Calculated properties

VWMo2Si8 (Cmm2), (010) surface, 7.8 Å film by DFT (r2SCAN) => mean distance to the nearest neighbour 2.498 Å, distance between the film's outermost nuclei 6.352 Å, shortest distance between two atoms 2.448 Å
MnFe₇ (Cmmm, #65) by MEAM (force field) => volume 11.8 Å³ per atom
(112̄0) Cr₂Mn surface (P3̄m1, #164), 9.8 Å slab by r²SCAN+rVV10 => computed band gap 0.00 eV
Li₂BaNb₂O₇ (I4/mmm, #139), neutral niobium self-interstitial, 24-atom host supercell by WC (remark: doubtful) => net spin moment of the cell 0.125 μB, largest spin moment on one atom 0.040 μB